Relaxed structures from a DFT study of Ga on Si's site next to vanadium (V, which isn't a vacancy) on Si's site in SiC (P63mc)

They can include metastable forms and reference structures, such as a clean host or a free molecule. Learned potentials proposed many of the starting structures, and made any amorphous part.

A periodic cell (C200GaSi198V), relaxed in HSE06:
400
Lattice="15.3638 0 0 -7.6819 13.3055 0 0 0 20.1123" pbc="T T T"
Si 3.073 5.324 -0.002
Si 6.145 5.323 -0.002
Si 9.217 5.323 -0.002
Si 4.609 7.984 -0.002
Si 7.681 7.984 -0.002
Si 6.145 10.644 -0.002
C 3.071 0.001 1.884
C 6.144 0.001 1.883
C 1.537 2.664 1.884
C 4.607 2.663 1.883
C 7.677 2.663 1.879
C 10.749 2.663 1.883
C 13.825 2.663 1.892
C -3.077 5.326 1.883
C 0.001 5.325 1.884
C 3.072 5.323 1.885
C 6.144 5.323 1.885
C 9.217 5.323 1.884
C -1.535 7.986 1.88
C 1.536 7.984 1.884
C 4.609 7.984 1.885
C 7.681 7.984 1.885
C 10.751 7.987 1.879
C -6.148 10.645 1.883
C -3.074 10.646 1.883
C -0.001 10.645 1.883
C 3.072 10.644 1.884
C 6.144 10.645 1.885
C 1.535 13.303 1.88
C 4.608 13.303 1.885
C 7.68 13.304 1.884
Si 0.006 1.771 2.495
Si 3.075 1.774 2.513
Si 6.144 1.774 2.512
Si 9.208 1.771 2.506
Si 12.279 1.77 2.497
Si -1.539 4.448 2.497
Si 1.538 4.438 2.514
Si 4.61 4.436 2.514
Si 7.68 4.436 2.514
Si 10.75 4.438 2.516
Si -3.075 7.107 2.506
Si -0.001 7.101 2.513
Si 3.073 7.098 2.514
Si 6.145 7.097 2.515
Si 9.217 7.098 2.514
Si -4.61 9.759 2.512
Si -1.537 9.76 2.512
Si 1.535 9.758 2.513
Si 4.608 9.757 2.514
Si 7.681 9.757 2.514
Si -6.144 12.417 2.513
Si -3.073 12.419 2.513
Si -0.002 12.418 2.512
Si 3.068 12.417 2.513
Si 6.144 12.416 2.514
C 0.044 1.749 4.392
C 12.243 1.747 4.396
C 3.079 1.774 4.404
C 6.141 1.773 4.402
C 9.198 1.767 4.387
C 1.54 4.438 4.407
C 4.61 4.436 4.406
C 7.68 4.435 4.405
C 10.751 4.438 4.406
C -1.537 4.491 4.396
C -3.076 7.118 4.387
C 0.002 7.105 4.405
C 3.073 7.098 4.406
C 6.145 7.097 4.406
C 9.217 7.098 4.405
C -4.61 9.762 4.402
C -1.537 9.762 4.402
C 1.535 9.759 4.405
C 4.608 9.756 4.406
C 7.682 9.756 4.406
C -6.142 12.413 4.404
C -3.074 12.419 4.403
C -0.004 12.417 4.402
C 3.067 12.413 4.405
C 6.145 12.414 4.407
Si 6.144 0 5.027
Si 1.561 2.671 5.04
Si 4.613 2.663 5.03
Si 7.673 2.661 5.029
Si 10.71 2.664 5.041
V 13.822 2.664 4.993
Si 0.019 5.339 5.042
Si 3.08 5.327 5.031
Si 6.147 5.323 5.03
Si 9.214 5.325 5.033
Si 12.266 5.359 5.041
Si -4.613 7.991 5.029
Si -1.539 7.992 5.029
Si 1.54 7.988 5.031
Si 4.61 7.983 5.029
Si 7.682 7.982 5.03
Si -3.073 10.646 5.027
Si -0.002 10.646 5.028
Si 3.071 10.64 5.031
Si 6.145 10.637 5.031
Si 9.219 10.64 5.03
Si -4.606 13.304 5.028
Si 1.528 13.304 5.029
Si 4.604 13.28 5.042
Si 7.686 13.28 5.04
C -1.42 2.594 6.844
C 3.075 -0.001 6.913
C 10.659 2.606 6.877
C 1.562 2.661 6.917
C 4.611 2.661 6.914
C 7.661 2.66 6.913
C 0.003 5.329 6.918
C 3.075 5.324 6.916
C 6.145 5.323 6.915
C 9.22 5.322 6.915
C -3.072 5.433 6.877
C -4.619 8.002 6.913
C -1.527 8.002 6.912
C 1.538 7.986 6.915
C 4.61 7.983 6.915
C 7.681 7.983 6.915
C -6.145 10.643 6.914
C -3.073 10.648 6.912
C 0 10.645 6.913
C 3.072 10.642 6.915
C 6.145 10.642 6.916
C -7.669 13.284 6.917
C -1.539 13.304 6.912
C 1.525 13.288 6.912
C 4.605 13.3 6.918
Si 1.543 0.883 7.545
Si 4.611 0.887 7.543
Si 7.679 0.886 7.541
Si 10.734 0.885 7.537
Si 13.84 0.855 7.535
Si 6.142 3.548 7.544
Si 9.206 3.536 7.538
Si 0.034 3.554 7.535
Si 3.087 3.55 7.548
Ga 12.262 3.565 7.534
Si -1.545 6.229 7.537
Si 1.54 6.214 7.548
Si 4.612 6.211 7.545
Si 7.686 6.207 7.544
Si 10.759 6.226 7.538
Si -3.073 8.874 7.541
Si 0.002 8.877 7.543
Si 3.074 8.87 7.545
Si 6.146 8.867 7.545
Si 9.217 8.874 7.544
Si -4.608 11.53 7.543
Si -1.536 11.532 7.542
Si 1.532 11.527 7.543
Si 4.607 11.526 7.548
Si 7.687 11.518 7.548
C 1.538 0.886 9.434
C 4.61 0.887 9.434
C 7.682 0.887 9.434
C 10.753 0.887 9.432
C 13.83 0.888 9.427
C 0.001 3.546 9.427
C 3.076 3.549 9.437
C 6.146 3.548 9.436
C 9.221 3.546 9.434
C -1.537 6.211 9.432
C 1.538 6.21 9.437
C 4.61 6.209 9.436
C 7.683 6.209 9.435
C 10.758 6.209 9.434
C -3.072 8.871 9.434
C 0.001 8.871 9.435
C 3.074 8.87 9.436
C 6.146 8.869 9.436
C 9.219 8.87 9.436
C -4.609 11.531 9.434
C -1.536 11.531 9.434
C 1.536 11.53 9.435
C 4.61 11.53 9.437
C 7.683 11.529 9.437
C 12.3 3.543 9.53
Si 0.001 0 10.055
Si 3.075 -0.001 10.056
Si 6.147 0 10.055
Si 9.22 0.002 10.055
Si 12.289 0.003 10.05
Si 1.537 2.661 10.055
Si 4.612 2.661 10.058
Si 7.686 2.661 10.055
Si 10.763 2.663 10.066
Si 13.824 2.663 10.067
Si -3.07 5.315 10.066
Si -0.004 5.323 10.05
Si 3.074 5.323 10.058
Si 6.148 5.322 10.056
Si 9.223 5.319 10.052
Si -4.607 7.979 10.055
Si -1.537 7.982 10.055
Si 1.536 7.984 10.057
Si 4.61 7.983 10.057
Si 7.684 7.982 10.056
Si -6.144 10.642 10.058
Si -3.072 10.643 10.055
Si 0 10.644 10.056
Si 3.072 10.644 10.057
Si 6.146 10.643 10.058
C 0.001 0 11.942
C 3.073 0 11.942
C 6.146 0 11.942
C 9.218 0 11.943
C 12.293 0.001 11.939
C 1.538 2.66 11.942
C 4.61 2.661 11.943
C 7.682 2.66 11.943
C 0 5.321 11.939
C 3.073 5.322 11.943
C 6.146 5.322 11.943
C 9.22 5.322 11.941
C -4.608 7.984 11.943
C -1.536 7.984 11.943
C 1.537 7.983 11.943
C 4.61 7.983 11.943
C 7.683 7.983 11.943
C -6.145 10.644 11.943
C -3.072 10.645 11.942
C 0 10.645 11.942
C 3.073 10.644 11.943
C 6.146 10.644 11.943
C -1.525 2.655 11.955
C 10.748 2.656 11.956
C -3.072 5.33 11.956
Si 0.003 1.772 12.577
Si 3.074 1.774 12.57
Si 6.147 1.774 12.57
Si 9.217 1.773 12.576
Si 12.292 1.775 12.572
Si -1.537 4.434 12.572
Si 1.536 4.435 12.569
Si 4.61 4.435 12.57
Si 7.684 4.435 12.569
Si 10.756 4.434 12.572
Si -3.072 7.098 12.576
Si -0.001 7.095 12.569
Si 3.073 7.096 12.571
Si 6.147 7.096 12.57
Si 9.22 7.095 12.569
Si -4.608 9.757 12.57
Si -1.536 9.757 12.57
Si 1.536 9.758 12.57
Si 4.609 9.757 12.571
Si 7.683 9.757 12.57
Si -6.145 12.418 12.57
Si -3.072 12.418 12.57
Si 0.001 12.418 12.57
Si 3.073 12.42 12.569
Si 6.146 12.419 12.569
C 0.003 1.772 14.468
C 3.073 1.774 14.462
C 6.145 1.774 14.463
C 9.216 1.773 14.467
C 12.292 1.774 14.465
C -1.535 4.435 14.465
C 1.536 4.435 14.462
C 4.609 4.435 14.463
C 7.682 4.435 14.463
C 10.754 4.435 14.466
C -3.073 7.099 14.467
C 0 7.096 14.462
C 3.073 7.096 14.463
C 6.146 7.096 14.462
C 9.219 7.096 14.463
C -4.609 9.758 14.463
C -1.536 9.758 14.463
C 1.536 9.758 14.462
C 4.609 9.757 14.463
C 7.682 9.757 14.463
C -6.145 12.418 14.462
C -3.073 12.419 14.462
C 0 12.418 14.463
C 3.073 12.419 14.462
C 6.146 12.419 14.462
Si 0.001 -0.001 15.084
Si 3.073 0 15.082
Si 6.145 0 15.082
Si 9.218 0 15.084
Si 12.291 0 15.083
Si -1.535 2.661 15.083
Si 1.537 2.661 15.084
Si 4.609 2.661 15.082
Si 7.681 2.661 15.084
Si 10.754 2.661 15.083
Si -3.073 5.323 15.083
Si 0 5.322 15.083
Si 3.073 5.322 15.082
Si 6.146 5.322 15.082
Si 9.218 5.322 15.083
Si -4.609 7.984 15.084
Si -1.536 7.984 15.084
Si 1.536 7.983 15.082
Si 4.609 7.983 15.083
Si 7.682 7.983 15.082
Si -6.145 10.644 15.082
Si -3.073 10.645 15.082
Si 0 10.645 15.082
Si 3.073 10.645 15.082
Si 6.146 10.645 15.082
C 0 0 16.971
C 3.072 0 16.969
C 6.145 0 16.969
C 9.218 -0.001 16.97
C 12.291 0 16.97
C -1.536 2.661 16.971
C 1.537 2.662 16.971
C 4.608 2.662 16.969
C 7.681 2.662 16.97
C 10.754 2.661 16.97
C -3.073 5.323 16.97
C 0 5.323 16.97
C 3.073 5.323 16.969
C 6.145 5.323 16.969
C 9.217 5.323 16.97
C -4.61 7.984 16.97
C -1.536 7.984 16.97
C 1.536 7.984 16.969
C 4.609 7.984 16.969
C 7.681 7.984 16.969
C -6.146 10.645 16.969
C -3.073 10.645 16.969
C 0 10.645 16.969
C 3.073 10.645 16.969
C 6.145 10.645 16.969
Si 1.536 0.887 17.597
Si 4.609 0.888 17.597
Si 7.681 0.887 17.597
Si 10.754 0.887 17.597
Si 13.827 0.887 17.597
Si 0 3.549 17.597
Si 3.073 3.549 17.597
Si 6.145 3.549 17.597
Si 9.217 3.549 17.597
Si 12.29 3.549 17.596
Si -1.537 6.21 17.597
Si 1.537 6.21 17.597
Si 4.609 6.21 17.597
Si 7.681 6.21 17.597
Si 10.754 6.21 17.597
Si -3.073 8.871 17.597
Si 0 8.871 17.597
Si 3.073 8.871 17.597
Si 6.145 8.87 17.597
Si 9.217 8.871 17.597
Si -4.61 11.532 17.597
Si -1.537 11.532 17.597
Si 1.536 11.531 17.597
Si 4.609 11.531 17.597
Si 7.681 11.531 17.597
C 1.535 0.888 19.49
C 4.608 0.888 19.489
C 7.681 0.887 19.489
C 10.754 0.887 19.49
C 13.826 0.888 19.491
C -0.001 3.549 19.491
C 3.072 3.55 19.49
C 6.143 3.55 19.488
C 9.216 3.549 19.489
C 12.289 3.549 19.49
C -1.537 6.21 19.49
C 1.536 6.21 19.49
C 4.608 6.21 19.49
C 7.681 6.21 19.49
C 10.753 6.21 19.489
C -3.074 8.871 19.489
C 0.001 8.871 19.488
C 3.073 8.871 19.489
C 6.145 8.871 19.49
C 9.216 8.872 19.488
C -4.61 11.532 19.489
C -1.537 11.532 19.489
C 1.536 11.531 19.488
C 4.608 11.531 19.49
C 7.681 11.531 19.49
Si -0.001 -0.001 20.107
Si 3.073 0 20.11
Si 6.145 0 20.109
Si 9.217 -0.001 20.108
Si 12.289 -0.001 20.107
Si -1.538 2.662 20.105
Si 1.537 2.662 20.107
Si 4.609 2.662 20.11
Si 7.679 2.662 20.108
Si 10.751 2.662 20.107
Si -3.075 5.325 20.107
Si 0 5.325 20.107
Si -4.612 7.986 20.108
Si -1.536 7.986 20.108
Si 1.536 7.985 20.11
Si -6.146 10.645 20.11
Si -3.073 10.645 20.109
Si 0 10.645 20.109
Si 3.072 10.644 20.11

A periodic cell (C200GaSi198V, charge -1, net moment 1 μB), relaxed in HSE06:
400
Lattice="15.3638 0 0 -7.6819 13.3055 0 0 0 20.1123" pbc="T T T"
Si -0.001 -0.001 0
Si 3.072 -0.001 0.001
Si 6.146 -0.001 0.001
Si 9.219 -0.001 0
Si 12.291 -0.001 0
Si -1.537 2.659 -0.001
Si 1.536 2.659 -0.001
Si 4.609 2.66 0.001
Si 7.682 2.659 -0.001
Si 10.755 2.659 -0.001
Si 3.072 5.321 -0.001
Si 6.146 5.321 -0.001
Si 12.291 5.32 -0.001
Si 4.609 7.983 -0.001
Si -3.073 10.643 0.007
Si 3.073 10.644 -0.001
Si 6.145 10.644 -0.001
C 3.07 0 1.883
C 6.148 0 1.883
C 1.536 2.659 1.883
C 4.609 2.659 1.886
C 7.682 2.659 1.883
C 10.755 2.658 1.884
C 13.827 2.658 1.884
C 0.001 5.315 1.877
C 3.073 5.321 1.883
C 6.145 5.321 1.883
C 9.217 5.315 1.877
C 12.291 5.318 1.882
C -1.534 7.972 1.874
C 1.539 7.982 1.88
C 4.609 7.983 1.883
C 7.679 7.982 1.88
C 10.752 7.972 1.874
C -3.073 10.64 1.901
C 0.006 10.646 1.875
C 3.074 10.644 1.883
C 6.144 10.644 1.883
C 9.212 10.646 1.875
C -7.683 13.304 1.885
C 1.537 13.304 1.885
C 4.609 13.304 1.885
Si 0 1.772 2.515
Si 3.071 1.774 2.518
Si 6.147 1.774 2.518
Si 9.218 1.772 2.515
Si 12.291 1.773 2.515
Si -1.536 4.433 2.514
Si 1.536 4.432 2.513
Si 4.609 4.434 2.514
Si 7.682 4.432 2.513
Si 10.754 4.433 2.514
Si -3.073 7.093 2.517
Si 0.005 7.087 2.508
Si 3.073 7.095 2.513
Si 6.145 7.095 2.513
Si 9.213 7.087 2.508
Si -4.627 9.743 2.508
Si -1.519 9.743 2.508
Si 1.538 9.756 2.515
Si 4.609 9.757 2.514
Si 7.68 9.756 2.515
Si -6.145 12.416 2.516
Si -3.073 12.428 2.521
Si -0.001 12.416 2.516
Si 3.073 12.417 2.515
Si 6.145 12.417 2.515
C -0.001 1.773 4.407
C 3.064 1.79 4.407
C 6.154 1.79 4.407
C 9.219 1.773 4.407
C 12.291 1.772 4.406
C -1.535 4.43 4.405
C 1.539 4.432 4.402
C 4.609 4.437 4.404
C 7.678 4.432 4.402
C 10.753 4.43 4.405
C -3.073 7.087 4.404
C 0.022 7.069 4.386
C 3.077 7.094 4.402
C 6.141 7.094 4.402
C 9.196 7.069 4.386
C -4.688 9.694 4.369
C -1.458 9.694 4.369
C 1.549 9.756 4.405
C 4.609 9.756 4.405
C 7.669 9.756 4.405
C -6.147 12.417 4.407
C 0.001 12.417 4.407
C 3.074 12.418 4.406
C 6.144 12.418 4.406
C -3.073 12.515 4.394
Si 0 -0.001 5.029
Si 3.064 0.018 5.036
Si 6.154 0.018 5.036
Si 9.218 -0.001 5.029
Si 12.291 0 5.029
Si -1.537 2.66 5.029
Si 1.533 2.666 5.03
Si 4.609 2.664 5.028
Si 7.685 2.666 5.03
Si 10.755 2.66 5.029
Si -3.073 5.321 5.03
Si 0.006 5.313 5.028
Si 3.073 5.322 5.026
Si 6.145 5.322 5.026
Si 9.212 5.313 5.028
Si -1.51 7.951 5.031
Si 1.539 7.978 5.025
Si 4.609 7.982 5.027
Si 7.679 7.978 5.025
Si 10.727 7.951 5.031
V -3.073 10.631 5.003
Si 0.007 10.638 5.032
Si 3.076 10.643 5.029
Si 6.142 10.643 5.029
Si 9.211 10.638 5.032
C -0.003 0.002 6.916
C 3.056 0.03 6.92
C 6.162 0.03 6.92
C 9.22 0.002 6.916
C 12.291 0.001 6.915
C -1.537 2.661 6.915
C 1.533 2.666 6.916
C 4.609 2.667 6.914
C 7.685 2.666 6.916
C 10.755 2.661 6.915
C -3.073 5.324 6.915
C 0.009 5.306 6.913
C 3.074 5.323 6.912
C 6.143 5.323 6.912
C 9.209 5.306 6.913
C -1.443 7.93 6.875
C 10.661 7.93 6.875
C 1.556 7.984 6.911
C 4.609 7.985 6.913
C 7.662 7.984 6.911
C 0.003 10.646 6.916
C 3.075 10.647 6.915
C 6.143 10.647 6.915
C 9.215 10.646 6.916
C -3.073 10.797 6.91
Si 1.53 0.9 7.546
Si 4.609 0.894 7.542
Si 7.688 0.9 7.546
Si 10.756 0.889 7.543
Si 13.826 0.889 7.543
Si 0.001 3.548 7.543
Si 9.217 3.548 7.543
Si 3.071 3.551 7.541
Si 6.146 3.551 7.541
Si 12.291 3.555 7.541
Si -1.522 6.213 7.533
Si 1.537 6.21 7.538
Si 4.609 6.211 7.54
Si 7.681 6.21 7.538
Si 10.74 6.213 7.533
Ga -3.073 8.87 7.523
Si 0.005 8.858 7.532
Si 3.077 8.87 7.54
Si 6.141 8.87 7.54
Si 9.213 8.858 7.532
Si 1.535 11.531 7.543
Si 4.609 11.533 7.543
Si 7.682 11.531 7.543
Si -4.618 11.56 7.543
Si -1.528 11.56 7.543
C 1.533 0.894 9.439
C 4.609 0.891 9.437
C 7.685 0.894 9.439
C 10.755 0.89 9.436
C 13.826 0.89 9.436
C -0.001 3.551 9.437
C 3.072 3.551 9.435
C 6.146 3.551 9.435
C 9.219 3.551 9.437
C 12.291 3.551 9.435
C -1.536 6.215 9.433
C 1.536 6.211 9.433
C 4.609 6.211 9.434
C 7.681 6.211 9.433
C 10.754 6.215 9.433
C 0 8.872 9.432
C 3.073 8.872 9.435
C 6.145 8.872 9.435
C 9.218 8.872 9.432
C -4.615 11.541 9.442
C -1.531 11.541 9.442
C 1.538 11.535 9.436
C 4.609 11.534 9.436
C 7.68 11.535 9.436
C -3.073 8.881 9.533
Si -3.073 5.331 10.048
Si -0.001 0.002 10.055
Si 3.071 0.003 10.057
Si 6.147 0.003 10.057
Si 9.219 0.002 10.055
Si 12.291 0.002 10.055
Si -1.538 2.665 10.054
Si 1.534 2.666 10.056
Si 4.609 2.663 10.055
Si 7.684 2.666 10.056
Si 10.756 2.665 10.054
Si -0.004 5.329 10.053
Si 3.071 5.325 10.053
Si 6.147 5.325 10.053
Si 9.222 5.329 10.053
Si -4.601 7.994 10.063
Si -1.545 7.994 10.063
Si 1.532 7.987 10.052
Si 4.609 7.986 10.054
Si 7.686 7.987 10.052
Si -6.144 10.645 10.052
Si -3.073 10.645 10.062
Si -0.002 10.645 10.052
Si 3.072 10.646 10.054
Si 6.146 10.646 10.054
C -0.001 0.002 11.943
C 3.072 0.006 11.946
C 6.146 0.006 11.946
C 9.218 0.002 11.943
C 12.291 0.002 11.942
C -1.537 2.663 11.942
C 1.536 2.665 11.944
C 4.609 2.664 11.943
C 7.682 2.665 11.944
C 10.755 2.663 11.942
C -3.073 5.326 11.941
C 0.001 5.325 11.943
C 3.073 5.324 11.942
C 6.145 5.324 11.942
C 9.217 5.325 11.943
C 1.537 7.985 11.942
C 4.609 7.985 11.942
C 7.681 7.985 11.942
C -6.146 10.646 11.943
C 0 10.646 11.943
C 3.073 10.646 11.942
C 6.145 10.646 11.942
C -1.528 7.982 11.956
C 10.746 7.982 11.956
C -3.073 10.66 11.957
Si 0 1.776 12.569
Si 3.072 1.777 12.571
Si 6.146 1.777 12.571
Si 9.218 1.776 12.569
Si 12.291 1.776 12.569
Si -1.537 4.439 12.568
Si 1.535 4.438 12.569
Si 4.609 4.438 12.569
Si 7.682 4.438 12.569
Si 10.755 4.439 12.568
Si -3.073 7.101 12.57
Si 0.001 7.098 12.575
Si 3.072 7.099 12.568
Si 6.146 7.099 12.568
Si 9.217 7.098 12.575
Si -4.607 9.76 12.571
Si -1.539 9.76 12.571
Si 1.535 9.758 12.569
Si 4.609 9.759 12.569
Si 7.683 9.758 12.569
Si -6.145 12.42 12.569
Si -3.073 12.424 12.577
Si -0.001 12.42 12.569
Si 3.072 12.42 12.569
Si 6.146 12.42 12.569
C 0 1.775 14.462
C 3.073 1.776 14.464
C 6.145 1.776 14.464
C 9.218 1.775 14.462
C 12.291 1.775 14.462
C -1.536 4.436 14.462
C 1.537 4.436 14.462
C 4.609 4.437 14.462
C 7.681 4.436 14.462
C 10.754 4.436 14.462
C -3.073 7.097 14.465
C 0.003 7.096 14.467
C 3.073 7.097 14.462
C 6.145 7.097 14.462
C 9.215 7.096 14.467
C -4.61 9.759 14.466
C -1.536 9.759 14.466
C 1.536 9.758 14.463
C 4.609 9.758 14.462
C 7.682 9.758 14.463
C -6.146 12.42 14.463
C -3.073 12.424 14.469
C 0 12.42 14.463
C 3.073 12.419 14.462
C 6.145 12.419 14.462
Si 0 0.001 15.082
Si 3.072 0.002 15.085
Si 6.145 0.002 15.085
Si 9.218 0.001 15.082
Si 12.291 0.001 15.082
Si -1.537 2.663 15.082
Si 1.536 2.663 15.083
Si 4.609 2.663 15.084
Si 7.682 2.663 15.083
Si 10.755 2.663 15.082
Si -3.073 5.323 15.082
Si 0 5.323 15.083
Si 3.073 5.323 15.082
Si 6.145 5.323 15.082
Si 9.217 5.323 15.083
Si -4.61 7.984 15.083
Si -1.536 7.984 15.083
Si 1.537 7.984 15.084
Si 4.609 7.984 15.082
Si 7.681 7.984 15.084
Si -6.145 10.645 15.083
Si -3.073 10.647 15.084
Si -0.001 10.645 15.083
Si 3.072 10.645 15.082
Si 6.145 10.645 15.082
C -0.001 0.001 16.968
C 3.072 0 16.972
C 6.146 0 16.972
C 9.218 0.001 16.968
C 12.291 0 16.969
C -1.537 2.661 16.968
C 1.536 2.661 16.969
C 4.609 2.661 16.97
C 7.682 2.661 16.969
C 10.755 2.661 16.968
C -3.073 5.321 16.968
C 0 5.321 16.969
C 3.073 5.322 16.969
C 6.145 5.322 16.969
C 9.218 5.321 16.969
C -4.609 7.983 16.97
C -1.537 7.983 16.97
C 1.537 7.984 16.97
C 4.609 7.983 16.968
C 7.681 7.984 16.97
C -6.146 10.645 16.97
C -3.073 10.645 16.971
C 0 10.645 16.97
C 3.073 10.645 16.968
C 6.145 10.645 16.968
Si 1.536 0.887 17.599
Si 4.609 0.887 17.6
Si 7.682 0.887 17.599
Si 10.755 0.887 17.598
Si 13.827 0.887 17.598
Si 0 3.547 17.597
Si 3.072 3.548 17.598
Si 6.145 3.548 17.598
Si 9.218 3.547 17.597
Si 12.291 3.548 17.597
Si -1.537 6.208 17.596
Si 1.536 6.209 17.598
Si 4.609 6.209 17.598
Si 7.682 6.209 17.598
Si 10.755 6.208 17.596
Si -3.073 8.871 17.599
Si 0 8.87 17.598
Si 3.073 8.871 17.597
Si 6.145 8.871 17.597
Si 9.218 8.87 17.598
Si -4.609 11.531 17.6
Si -1.537 11.531 17.6
Si 1.537 11.532 17.597
Si 4.609 11.532 17.597
Si 7.681 11.532 17.597
C 1.535 0.886 19.489
C 4.609 0.886 19.491
C 7.682 0.886 19.489
C 10.755 0.886 19.489
C 13.827 0.886 19.489
C 0 3.545 19.487
C 3.073 3.547 19.49
C 6.145 3.547 19.49
C 9.218 3.545 19.487
C 12.291 3.546 19.489
C -1.537 6.205 19.485
C 1.536 6.208 19.488
C 4.609 6.209 19.489
C 7.682 6.208 19.488
C 10.755 6.205 19.485
C -3.073 8.869 19.491
C 0 8.869 19.487
C 3.073 8.87 19.488
C 6.145 8.87 19.488
C 9.218 8.869 19.487
C -4.609 11.53 19.492
C -1.537 11.53 19.492
C 1.538 11.532 19.487
C 4.609 11.531 19.489
C 7.68 11.532 19.487
Si -0.001 5.319 20.108
Si 9.218 5.319 20.108
Si -1.536 7.978 20.108
Si 1.537 7.983 20.11
Si 7.681 7.983 20.11
Si 10.754 7.978 20.108
Si 0.003 10.644 20.109
Si 9.215 10.644 20.109
